At the ωB97M-V//ωB97X-D3(BJ) level, the dissociation of gas-phase RuOBr⁺ into RuO⁺ and Br (remark: not checked against measurements; a ground state's spin is unsure) shows a dissociation energy D_0 of 2.39 eV.

According to BEEF-vdW on rev-vdW-DF2 geometries, an ordered monolayer of the silanetriol C2H8O3Si (O-H* + R-Si(OH)3 → O-Si(OH)2R* + H2O, R = ethyl) on α-cristobalite SiO2(101) with 4.9 single silanols per nm² (4.9 molecules per nm², 2 per cell) (remark: this kind of calculation missed its lab check; such changes were mostly too negative; the silanes aren't cross-linked) has a vacuum level shift ΔE_vac on coating, excluding band bending of -0.19 eV.

At the r2SCAN level, a niobium-for-ruthenium substitution in ruthenium aluminide (Pm-3m) (remark: not checked against measurements) shows a formation energy relative to the most stable Nb site in the extreme Ru-rich limit, where a native defect has zero formation energy of 2.73 eV, a formation energy relative to the most stable Nb site in the extreme Al-rich limit, where a native defect has zero formation energy of 0.84 eV and a defect formation energy relative to the lowest-energy Nb site, with chemical potentials halfway between their extremes of 1.79 eV.

According to r2SCAN+rVV10, Ba-doped orthorhombic Pbcn HfO2 with 3.12% of cation sites doped and charge-compensating O vacancies on 1.56% of O sites (in-plane cell vectors of the polar phase's (001) plane scaled by 0% biaxial strain, own orientation of lowest energy, one special quasi-random Hf31BaO63 cell) has a Q_Bader(Ba), mean of 1.55 e, a Q_Bader(Hf), mean of 2.73 e and a Q_Bader(O), mean of -1.37 e.

At the ωB97X-D3(BJ) level, gaseous TaF4(OiPr)⁺ (doublet, cation of: tetrafluoro(isopropoxo)tantalum) shows a min. Ta-F distance (centre to ligand) of 1.827 angstrom, a longest centre–ligand distance r_max(Ta–F) of 1.840 angstrom, a d(Ta–O) of 2.110 angstrom, a smallest F–Ta–F valence angle of 94 deg, a widest F–Ta–F angle of 122 deg and a smallest F–Ta–O valence angle of 83 deg.

At the r2SCAN+rVV10 level, the reaction [C2H3O2]* + Ru(tmm)(CO)3 → [C2H3O2]Ru(tmm)(CO)2* + CO (Ru(tmm)(CO)3 = tricarbonyl(trimethylenemethane)ruthenium) at a full inhibitor layer of acetic acid (bound by AcOH + OH* → C2H3O2* + H2O; 4.1 per nm²), less one molecule per cell, on amorphous TiO2 surface with an OH density of 4.1 nm⁻² (supercell area of 1.46 nm²) (remark: not checked against measurements; one patch of a glass that a learned potential made) shows a reaction energy with the products still adsorbed, referenced to the separated reactants of 0.80 eV and a ΔE_r for non-interacting reactants going to non-interacting products of 1.02 eV.

At the ωB97M-V//ωB97X-D3(BJ) level, gaseous MoF2(OH)⁺ (triplet, cation of: difluoro(hydroxo)molybdenum) (remark: the singlet is spin-contaminated, so the true gap is probably about twice this) shows a ΔE_elec(singlet − triplet) of 0.27 eV.

At the DD-r2SCAN level, cobalt on a lattice site in diamond-cubic germanium (Fd-3m) (minimum-energy configuration at every charge state) shows a transition level ε(0/1−) measured from the VBM of 0.14 eV, a dε(0/-1)/dP, referenced to the VBM of 8 meV/GPa and a pressure derivative of the (0/-1) level depth below the conduction-band minimum of 40 meV/GPa. When Ge (Fd-3m) is measured, the defect level above the valence band is 0.25 eV (for Co, 300 K, acceptor).

According to LAK on r2SCAN geometries, an O atom (bonded to 1 In and 3 Zn at 1.94 to 2.40 Å) in amorphous ternary oxide containing indium and zinc in a mole ratio of 1 to 3 (quenched sample no. 2, free of defects) (remark: such values missed their lab check; a learned potential made the glass; the sign means little, as η is near 1) has a ¹⁷O quadrupole coupling constant (C_Q) of -1.22 MHz.

According to scalar-relativistic MP2, the isolated neutral Fe–La diatomic system (most stable electronic state found, E = 0 for the dissociated atoms) (remark: not checked against measurements; less sure, as one determinant describes the pair poorly; far from CCSD(T), as second order isn't enough) has a V(r = 1.5 Å) of 2.325 eV, a V(r = 1.6 Å) of -2.702 eV and a V(r = 1.8 Å) of -2.269 eV.

According to r2SCAN+rVV10, In/P co-substituted anatase TiO2 with 1 In and 1 P on the Ti sublattice per 8 f.u. (most stable of the configurations tested, unstressed, monoclinic Cm) (remark: not checked against measurements) has an O-projected weight of the valence band edge of 0.93, a Ti-projected weight of the valence band edge of 0.06 and a Ti character of the CBM of 0.96.

At the RPBE//r2SCAN+rVV10 level, the etch step (*NH)2(*O)Si(OH) + HF(g) → (*NH)2SiF(OH) + *OH (HF breaking the Si-O back bond, with a neighbouring group of the surface as the proton's relay) on amorphous Si2N2O with 1.7 NH2, 3.4 OH and 3.4 NH per nm² (at the Si that starts bonded to O at 1.62, O at 1.66, N at 1.70 and N at 1.73 Å, whose 1.66 Å bond breaks, 1.18 nm² cell) (remark: not checked against measurements; one patch of a glass that a learned potential made; one site of one small amorphous model; the surface is metastable, as it has a lower form) shows a reactant adsorption energy (negative if bound) of -0.24 eV and a ΔE_r for the best of the sites examined (separated reactants to product) of -0.52 eV.

According to PBEsol (partly with r2SCAN force constants) + T-matrix and Boltzmann transport, an interstitial nickel atom in zinc-blende boron phosphide (F-43m) (neutral charge state, defect density 1×10²⁰ cm⁻³) (remark: the same calculation in r2SCAN missed its lab check) has a reduction in lattice thermal conductivity at room temperature of 58 % and an additional thermal resistivity at room temperature of 2.8 m K/kW.

At the HSE06 on r2SCAN geometries level, heavily As-doped Si3Ge (P-4m2) with 6.25% substitution on the Ge sublattice (7.5×10²⁰ cm⁻³) (chemically ordered alloy, periodic neutral impurities, r2SCAN lattice of the undoped host, spin-orbit coupling neglected) (remark: not checked against measurements; the sampled k-points may miss some valleys) shows an E_F − E_C (undoped host with the same number of electrons in jellium) of 0.409 eV.

At the harmonic transition-state theory on rev-vdW-DF2 level, the surface reaction SiH2SiH2* → 2 SiH2* over the Si-terminated (112) plane of tetragonal MoSi2 (remark: this method missed its lab check on barriers) shows a log10 k_fwd (s⁻¹) at 200 °C of 2.7, a log10 k_fwd (s⁻¹) at 300 °C of 4.4, a log10 k_fwd (s⁻¹) at 400 °C of 5.5 and a log₁₀(k_−1/s⁻¹), reverse step, per site with θ = 1 for each reacting adsorbate, T = 300 °C of 3.1.

At the rev-vdW-DF2 level, MoI3 adsorbed on Mo(321) (remark: a bond is so stretched that an adsorbate may be little more than its pieces; some starts fell apart, so it may be short-lived) shows a ΔZPE of adsorption of 0.02 eV, a net Bader charge of the adsorbate of -1.10 e, an adsorbate-induced work function change, one adsorbate per 1.11 nm² of 0.01 eV and a largest harmonic frequency of the adsorbed species of 205 cm⁻¹.

At the r2SCAN ΔSCF on r2SCAN+rVV10 geometries level, an N atom (bonded to 2 C, and to Ru of the surface) of intact adsorbed pyridine on bare Ru(0001) surface (at a coverage of 0.99/nm²) (remark: not checked against measurements) shows a core-level N 1s binding-energy shift (relative to N bonded to 2 C in gaseous pyridine, after adding the adsorbate-free surface's work function) of -1.42 eV, an initial-state part of the N 1s shift (relative to N bonded to 2 C in gaseous pyridine, after adding the adsorbate-free surface's work function) of 1.78 eV and a final-state (screening) part of the N 1s shift (relative to N bonded to 2 C in gaseous pyridine, after adding the adsorbate-free surface's work function) of -3.20 eV.

According to r2SCAN, interstitial molecular O2 in amorphous In-Ga-Zn-O with In:Ga:Zn of 1:1:2 (next to a void, where at charge 0 it settles as triplet-state O2, both O atoms lacking metal bonds, Fermi level at the bottom of the conduction band, O2 gas as the reference state) (remark: a learned potential made the glass; not checked against measurements, and a related check on crystals missed; without dispersion; one site in one model) has a defect formation energy E^f[X^q] for q = 0 of 0.12 eV, a defect formation energy E^f[X^q] for q = -1 of 0.00 eV and a defect formation energy E^f[X^q] for q = -2 of -0.17 eV.

At the r2SCAN level, an O atom (bonded to 2 In and 1 Zn; 3.90 Å from the defect) at interstitial H (charge +1; as a hydroxyl; nearest metals Zn at 2.4 Å, Zn at 2.4 Å, In at 2.5 Å, Zn at 2.8 Å and In at 2.9 Å) in non-crystalline In–Ga–Zn oxide with [In]:[Ga]:[Zn] = 5:1:6 (remark: such values missed their lab check; a learned potential made the glass) shows a ¹⁷O quadrupole coupling constant (C_Q) of 4.34 MHz and an EFG asymmetry parameter η of 0.19.

According to ωB97X-D3(BJ), gaseous TaF5(OH2) (name: aquapentafluorotantalum) has a maximum bond angle θ(F-Ta-O) of 178 deg.

At the r2SCAN+SOC + Boltzmann transport level, AuAl (P2_1/m) (remark: the same calculation in r2SCAN missed its lab check) shows a phonon-limited resistivity at 295 K, xx component, along a of 21.1 μΩ cm, an intrinsic (phonon) resistivity ρ_yy along b at 295 K of 16.7 μΩ cm, a ρ_zz at 295 K (phonon-limited) of 9.14 μΩ cm, an off-diagonal xz component of the phonon-limited resistivity tensor at 295 K of 0.782 μΩ cm and a directionally averaged electron-phonon resistivity at 295 K of 13.8 μΩ cm.

At the r2SCAN+rVV10 level, the (10-10)-plane 180° domain wall of wz-AlN (IDB* (zigzag) inversion domain wall, biaxial strain +3% normal to the polar axis) shows a mean bond distance around Al atoms in the domain interior of 1.918 angstrom, an average bond length of Al at the domain wall of 1.915 angstrom and an average Al bond length in the activated state for wall propagation of 1.929 angstrom.

According to PBEsol, an adsorbed Ta atom on Si/Ta-terminated Ta2Si(110) (CuAl2 type) (bulk-truncated surface, most stable termination) (remark: not checked against measurements; its lowest form is Ta on Si's site plus Si adatom; this ideal face wouldn't be stable in equilibrium) has a ΔE_f^eff vs. stoichiometric bulk at 300 °C of 1.36 eV.

According to r2SCAN ΔSCF, a Ga atom (neighbours O at 1.84, 1.85 and 1.87 Å; H at 1.59 Å; nearest metal Zn at 2.69 Å; 1.59 Å from the defect) at an O vacancy holding two H (charge 0; as two H on metals; the missing O was bonded to 1 In, 1 Ga and 1 Zn; nearest metals Ga at 1.9 Å, Zn at 2.3 Å, In at 2.5 Å, Ga at 2.8 Å and Ga at 3.1 Å) in amorphous form of InGaZnO4 (remark: not checked against measurements; a learned potential made the glass; includes a lasting rearrangement of the glass) has a ΔBE(Ga 2p) relative to the Ga mean in the defect-free film of -0.08 eV.